DFT results

crystal  space group  theory  result
Ag2CuAlS4  #82  r2SCAN meta-GGA  mass per unit volume 4.401 g/cm³; avg. NN distance rNN 2.316 Å; cell length a 5.562 Å; c-axis length 10.60 Å; average distance from the S site to its 4 nearest neighbors 2.377 Å
Zr2Ta3NbN2  #99  PBEsol+SOC  density of states within about 0.2 eV of the Fermi energy 0.640 states/eV per atom